the GeAsP (010) surface (No. 55) was studied in r2SCAN meta-GGA, where its surface energy equals 0.06 J/m2.
Within r2SCAN with independent particles and G0W0's gap, at 589 nm, Sn₁₆O₃₁ (No. 42) (gap: G0W0, wavelength: 589, thickness: 500) is found to have a refractive index at 589 nm, if that lies below the direct gap of 2.28 and a birefringence at 589 nm, if that lies below the direct gap of 0.233.
Within derived from AMSET without the carriers' screening of phonons (r2SCAN's bands fitted to HSE06's, with spin-orbit coupling), and from the phonons' Boltzmann equation (r2SCAN), YAgCu₄O₈ (No. 82) (temperature: 300) is found to have a peak figure of merit with electrons at 900 K for the lattice scaled from 300 K of 0.44.
Mn2Fe3Al3 (C2/m) was studied in DFT (PBEsol), where its phonon-limited resistivity at 300 K along the best direction equals 30.64 μΩ cm, its mean spin polarisation of a current that phonons alone scatter equals 32 %, its size of the mean spin polarisation of a current that phonons alone scatter equals 32 % and its largest spin polarisation along any direction of a current that phonons alone scatter equals 65 %.
Rb2MgH4 (I4/mmm) (wavelength: 248, thickness: 2000, diameter: 50, bias: 3, gap: HSE06, bands: semilocal) was studied in a photodiode's simulation (drift-diffusion, with HSE06's gap and AMSET on r2SCAN's bands), where its photodiode bandwidth equals 13.08 GHz, its quantum efficiency at 248 nm equals 100 %, its bandwidth-efficiency product equals 13.08 GHz and its saturation current density equals 682.4 A/cm².
Within HSE06 hybrid DFT, ZnBeS₂ (No. 115) (temperature: 300) is found to have a lattice thermal conductivity in its best direction at 300 K by the Boltzmann equation in HSE06 of 31.31 W/(m K), a mean lattice thermal conductivity with one isotope of each element at 300 K by the Boltzmann equation in HSE06 of 30.62 W/(m K), a share of the heat-carrying phonons' scattering that is by four-phonon collisions at 300 K by the Boltzmann equation in HSE06 of 6.8 %, a free path beyond which half of the heat is carried at 300 K by the Boltzmann equation in HSE06 of 145.9 nm, a lattice thermal conductivity along a at 300 K by the Boltzmann equation in HSE06 of 31.31 W/(m K) and a lattice thermal conductivity along b at 300 K by the Boltzmann equation in HSE06 of 31.31 W/(m K).
Within full matrix elements in PBEsol, on HSE06's bands, sulvanite-type copper tantalum telluride (carriers: holes) is found to have a hole mobility from full matrix elements of 550 cm²/(V s).
Within r2SCAN meta-GGA, the Sc₃Au₃SnGe₂ (0001) surface (No. 156) (remark: may be polar) is found to have a surface energy of 1.32 J/m2.
bismuth niobate (No. 52) was studied in HSE06 hybrid DFT, where its formation energy equals -2.14 eV/atom.
Within r2SCAN meta-GGA, the Ta₈MoGa₂Sn (331) surface (No. 66) is found to have a surface energy of 2.10 J/m2.
The (01-14) surface of NaLa2BiSeS (P-3m1) was studied in r2SCAN+rVV10, where its surface energy equals 0.55 J/m2.
Within r2SCAN meta-GGA, cubic GeTe (Fm-3m) is found to have a magnetic moment of 0.00 μB/atom.
the HgB₄N₄ (0001) surface (No. 187) was studied in r2SCAN meta-GGA, where its surface energy equals 0.06 J/m2.
ZnAs2 (P41212) was studied in r2SCAN+rVV10, where its shear modulus equals 36 GPa and its Young's modulus equals 90 GPa.
Within strained cells' stresses (r2SCAN+rVV10), ordered GeSe₀.₈₇₅S₀.₁₂₅ (No. 2) is found to have a longitudinal modulus, as AMSET was given it of 56 GPa.
BaCa(O2)2 (P-1) was studied in r2SCAN meta-GGA, where its shear modulus equals 37 GPa and its Young's modulus equals 96 GPa.
the Rb₃ReO₅ (201) surface (No. 113) was studied in r2SCAN meta-GGA, where its surface energy equals 0.34 J/m2.
Within HSE06 hybrid DFT, ordered AgTa₀.₅Nb₀.₅O₃ (No. 146) is found to have a calculated least direct gap of 3.66 eV, a calculated band gap with spin-orbit coupling of 3.53 eV, a density of 7.96 g/cm³ and an energy above competing phases of 28 meV/atom.
SnNb2O6 (C2/c) was studied in r2SCAN meta-GGA, where its density equals 5.67 g/cm³, its energy above competing phases equals -29 meV/atom and its cohesive energy equals 6.27 eV/atom.
the PbGdFeTiO₆ (210) surface (No. 7) was studied in r2SCAN meta-GGA, where its surface energy equals 0.97 J/m2.
SmPd₅Ag₂ (No. 139) was studied in r2SCAN meta-GGA, where its resistivity at 300 K equals 9.4 μΩ cm.
the MgZn₂O₃ (112̄0) surface (No. 160) was studied in r2SCAN meta-GGA, where its ionization potential equals 5.82 eV.
Within r2SCAN meta-GGA, LiSc2Au (F-43m) is found to have a density of 6.78 g/cm³, an energy above competing phases of 238 meV/atom and a cohesive energy of 3.56 eV/atom.
Within r2SCAN+rVV10, SnS (R3m) is found to have a magnetic moment of 0.00 μB/atom.
Within r2SCAN meta-GGA, Ta₂W₂Mo₂C₃N₃ (No. 44) is found to have a bulk modulus of 376 GPa.
the BaAg₄Cd (101̄0) surface (No. 187) was studied in r2SCAN meta-GGA, where its surface energy equals 0.67 J/m2.
the KNbO₂F (001) surface (No. 123) was studied in r2SCAN meta-GGA, where its surface energy equals 0.64 J/m2.
LiSc₄B₄O₂N (No. 164) was studied in DFT (PBEsol), where its calculated band gap equals 0.00 eV.
Within r2SCAN+rVV10, Sc2Ni2SnTe (P-4m2) is found to have a formation energy of -0.88 eV/atom.
Within r2SCAN+rVV10, Mg₃H₂O₂ (No. 166) is found to have a shear modulus of 51 GPa and a Young's modulus of 118 GPa.
Experimentally, InBr (Cmcm) has a density of 4.96 g/cm³ (orthorhombic). Within r2SCAN meta-GGA, indium(I) bromide (No. 63) is found to have a density of 4.97 g/cm³, an energy above competing phases of -25 meV/atom and a cohesive energy of 2.63 eV/atom.
Within r2SCANh, Na₆Cu₃Ti₂SnO₁₂ (No. 12) is found to have a formation energy of -1.98 eV/atom.